When the encounter complex for gas-phase conversion of NbH₂F₃ and BH₃ into NbH₃F₂ and BH₂F by ligand exchange (singlet) is calculated with PW6B95-D3(BJ)//ωB97X-D3(BJ) (remark: not checked against measurements), the enthalpy at 298 K relative to the separated reactants is -189.7 kJ/mol.